First-principles data

formula  case  functional  remark  product-state energy referenced to the isolated neutral passivated defect and gaseous H2O [eV]
a Si dangling bond (backed by two Ge and one O) near the interface of HfO2/SiO2 on Si0.75Ge0.25(001) strained to Si  0.4 Å into the Si0.75Ge0.25 from interface 4, the lower (001) face of Si0.75Ge0.25 against SiO2, total charge 0, reaction: Si-H + H2O → Si-OH + H2  r2SCAN+rVV10  one path at one site in one model; the products have a lower arrangement; not checked against measurements  -0.57
a Si dangling bond (backed by three Si) near the interface of HfO2/SiO2 on Si(001)  0.6 Å into the Si from interface 4, the lower (001) face of Si against SiO2, total charge 0, reaction: Si-H + H2O → Si-OH + H2  r2SCAN meta-GGA  one path at one site in one model; an end point may not be fully relaxed; the products have a lower arrangement; not checked against measurements  0.07
As_2O≡Ga• defect near the interface of Al2O3 on cation-ended In0.5Ga0.5As(001)  0.5 Å into the In0.5Ga0.5As from interface 2, the lower cation-terminated (001) face of In0.5Ga0.5As against Al2O3, total charge 0, reaction: Ga-H + H2O → Ga-OH + H2  r2SCAN+rVV10  one path at one site in one model; an end point may not be fully relaxed; the path dips below its end; the products have a lower arrangement; not checked against measurements  -0.42
near-interface Si dangling bond backed by three O, SiO2 on Si0.75Ge0.25(001) strained to Si  3.6 Å into the amorphous SiO2 from interface 2, total charge 0, reaction: Si-H + H2O → Si-OH + H2  r2SCAN+rVV10  one path at one site in one model; the products have a lower arrangement; not checked against measurements  -0.97
a C dangling bond (backed by three C, a C on a Si site of the top layer) near the interface of SiO2 on the polar faces of 4H-SiC (model 4)  0.9 Å into the 4H-SiC from interface 1, the Si face, (0001), of 4H-SiC against SiO2, total charge 0, reaction: C-H + H2O → C-OH + H2  HSE06 hybrid DFT  one path at one site in one model; the products have a lower arrangement; not checked against measurements  3.22
a Ga dangling bond (backed by three N) near the interface of Al2O3 on Al0.25Ga0.75N(0001)  0.9 Å into the Al0.25Ga0.75N from interface 1, the Ga face, (0001), of Al0.25Ga0.75N against Al2O3, total charge 0, reaction: Ga-H + H2O → Ga-OH + H2  RPBE  one path at one site in one model; the products have a lower arrangement; not checked against measurements  1.34
a Si dangling bond (backed by three O) near the interface of SiO2 on Si(001) (model 2)  2.6 Å into the amorphous SiO2 from interface 1, total charge 0, reaction: Si-H + H2O → Si-OH + H2  RPBE  one path at one site in one model; the products have a lower arrangement; not checked against measurements  -0.31